compound & space group & case & method & remark & energy of substitution [eV] \\
\hline
V2O5 & P-1 & Re substituting for V (5-fold site), 1 in 8 & HSE06 hybrid DFT & doubtful: it includes the strain energy of another functional's geometry & 3.09 \\
GaVHf & I4/mmm & Mn incorporated on the vanadium sublattice (Mn_V), 1 in 10 & r2SCAN meta-GGA & - & 0.52 \\
AgCo3 & P-6m2 & Zn incorporated on the Ag sublattice (ZnAg), 1 in 9 & r2SCAN meta-GGA & doubtful: the cells may differ in a second way, such as a distortion that only some of them made, so their differences needn't come from the stated change & -1.08 \\
ZnCaF5 & C2/c & Cd incorporated on the Zn sublattice (CdZn), 1 in 4 & MACE-MPA-0 (machine-learned potential) & - & 0.79 \\
Zn5Mg3S5Te3 & P3m1 & Ga incorporated on the Zn sublattice (GaZn) (site 5 of 5), 1 in 15 & GGA-PBEsol & - & 1.01 \\
Sc3In3Ga2N8 & C2/m & P substituting for N (site 5 of 5), 1 in 24 & r2SCAN meta-GGA & - & 2.46 \\
AlCo2Si2 & P-3m1 & Li incorporated on the Al sublattice (LiAl), 1 in 6 & r2SCAN+rVV10 & - & 1.14 \\
MnV5Si2 & P-4m2 & As incorporated on the Si sublattice (As_Si), 1 in 8 & BEEF-vdW & doubtful: it includes the strain energy of another functional's geometry & 0.28 \\
Fe3Sr2O3Se2 & Pbam & Sb incorporated on the Se sublattice (SbSe), 1 in 8 & r2SCAN meta-GGA & - & 2.17 \\
Zn4Ag5Au2 & C2/m & Ga incorporated on the Zn sublattice (GaZn) (next to 7 Ag, 2 Au and 3 Zn), 1 in 12 & GGA-PBEsol & - & 0.07 \\
RhPt3Zn4 & P4/mmm & Mg substituting for Zn, 1 in 16 & HSE06 hybrid DFT & - & -0.49 \\
Pd2Sb & Cc & Bi incorporated on the Sb sublattice (BiSb) (9-fold site), 1 in 12 & r2SCAN+SOC & doubtful: it includes the strain energy of another functional's geometry & 0.91 \\
corundum-type In2S3 & - & Ag incorporated on the In sublattice (AgIn), 1 in 16 & GGA-PBEsol & - & 2.68 \\
AlIn2Sc5 & Fmmm & Zn incorporated on the Al sublattice (ZnAl), 1 in 4 & HSE06 hybrid DFT & - & 0.65 \\
Heusler GaMnCo2 & - & Si incorporated on the Mn sublattice (SiMn), 1 in 8 & MACE-MPA-0 (machine-learned potential) & - & -0.64 \\
IrPt3 & Pm-3m & Rh substituting for Ir, 1 in 8 & r2SCAN meta-GGA & - & -0.44 \\